DFT results

| crystal | symmetry | theory | result |
|---|---|---|---|
| Th3Be2Si3H | P-62m | r2SCAN meta-GGA | r2SCAN electron-phonon resistivity at room temperature in the lowest-resistivity direction 57.99 μΩ·cm; resistivity anisotropy ρ_max/ρ_min (r2SCAN) 1.43; phonon-limited resistivity at 77 K from the Ziman formula (r2SCAN) 7.18 μΩ·cm; phonon-limited (1/ρ)(dρ/dT) at room temperature 0.40 % per K; r2SCAN Drude scattering time τ at room temperature 12.4 fs; r2SCAN plasma frequency 2.47 eV |
| FeAuSe2 | I-42d | HSE06 hybrid DFT | theoretical minimum direct band gap 1.36 eV |
| ScTcAl2 | Fm-3m | r2SCAN meta-GGA | ρ 5.17 g cm⁻³; E_hull (compound itself excluded from the hull) 147 meV per atom; E_coh 4.78 eV atom⁻¹; electronic DOS g(EF) 0.66 per eV per atom |
| AgZnIn4 | I422 | r2SCAN meta-GGA | ρ 7.88 g cm⁻³; E_hull (compound itself excluded from the hull) 32 meV per atom; electronic DOS g(EF) 0.36 per eV per atom |